Computed values

The band of the O-H stretch of OH bonded to Hf and Si (one mode per cell) at the reacting site after the step Hf-O-H* + SiMe3(NMe2) → Hf-O-SiMe3* + HNMe2 (earlier: HfCl4 binds at O-H and loses Cl as HCl, then H2O replaces the grafted group's Cl with OH, releasing HCl (three times)) on hydroxylated (101) face of α-cristobalite SiO<sub>2</sub> with 4.9 OH nm⁻² present as single silanols (1.6 nm² cell) was studied in rev-vdW-DF2 (remark: another conformer than in r2SCAN+rVV10; the product may have lower forms), where its ⟨d⟩ of the stretching bonds equals 0.978 Å.